Calculated properties

1. N2H4 adsorbed on Mo(110) precovered with 2.7 CH2CHCH2 per nm², 1.12 nm² cell: RPBE//rev-vdW-DF2 (remark: the same calculation in rev-vdW-DF2 missed its lab check on clean surfaces) E_ads (negative if bound) -0.18 eV, adsorption energy penalty vs. the clean surface (positive = weaker binding) 0.73 eV
2. calcium interstitial in amorphous Si3N4, mean over cells' lowest sites: r2SCAN+rVV10 on r2SCAN geometries (remark: not checked against measurements; a learned potential made the glass; the guest binds to a flaw of the glass in some cells; a charge between them is left out, as it didn't stay on the guest) transition level (2+/0) above E_v 1.39 eV
3. t-Hf0.5Zr0.5O2:Sc (P42/nmc) with 6.25% Sc on the cation sublattice and 1.56% charge-compensating V_O on the O sublattice, clamped to the polar phase's (111) plane at -3% biaxial strain, in its own lowest orientation, one quasi-random Hf15Zr15Sc2O63 cell: r2SCAN+rVV10 (remark: this method missed its lab check; the tetragonal cell is distorted, and is tetragonal only on average) total energy relative to the ferroelectric orthorhombic (Pca2_1) film -27.2 meV per formula unit
4. B substituting for one Mo atom at a depth of 1.1 Å in Si-terminated tetragonal MoSi2(112), B relaxes off the site: r2SCAN+rVV10 on rescaled rev-vdW-DF2 geometries (remark: the same calculation in rev-vdW-DF2 missed its lab check on pure metals; metastable, as a structure with a displaced host atom lies lower; reference state: metastable, as the impurity lies lower away from the site) solute segregation energy (zero at the corresponding site 5.0 Å deep, negative where this site is more stable) -1.26 eV
5. Pd ad-cluster of 5 atoms on Cu(111), lowest form found, unreacted with the surface: DFT (PBEsol) (remark: the same calculation in r2SCAN+rVV10 missed its lab check) island binding energy per atom with respect to well-separated adatoms (> 0 if bound) 0.47 eV, ΔE per atom relative to bulk metal 0.50 eV, per-atom atomization energy of the supported cluster, to free atoms and the bare surface 3.95 eV, fragmentation energy, N → 3 + 2 atoms, both fragments adsorbed 0.99 eV
6. tetragonal SrMgIn3 (I-4m2, No. 119), r2SCAN structure: PBEsol + Boltzmann transport with a constant mean free path (remark: the same calculation in r2SCAN missed its lab check; so anisotropic that a polycrystal's value can lie far from the mean) ordinary R_H at 295 K (H ∥ a, low-field limit, negative if electron-like) 1.03 ×10⁻¹⁰ m³/C, low-field ordinary Hall coeff. (295 K, B ∥ c, n-type negative) -2.12 ×10⁻¹⁰ m³/C, directionally averaged low-field Hall coefficient R_0 at T = 295 K -0.020 ×10⁻¹⁰ m³/C
7. reaction 2 Ru(dmbd)(CO)3(g) + 3 SiH3N(CH3)2(g) → Ru2Si3(s) + 3 CH3NCH2(g) + 6 C2H2(g) + 6 CO(g) + 10 H2(g), dmbd: 2,3-dimethylbutadiene: ωB97M(2) with measured sublimation enthalpies and rev-vdW-DF2's formation energy of the solid (remark: the same calculation in ωB97M-V missed its lab check) ΔH_298K for the reaction 19.01 eV
8. V_O filled by one H in amorphous In-Zn-O, In:Zn = 1:1, mean over sites, Fermi level at the conduction band minimum, against ½O2 and ½H2: r2SCAN meta-GGA (remark: a learned potential made the glass; not checked against measurements; some of its traps are shallow in r2SCAN, and may ionise in a larger cell) defect formation energy E^f[X^q] for q = -1 5.00 eV